Calculated properties

Formula, Method, Electronic DOS in a window of about ±0.2 eV centered on the Fermi energy [states/eV per atom], Mean Fermi velocity ⟨v_F⟩ [10⁵ m/s]
half-Heusler MgNiBi, LDA, 0.487, 6.543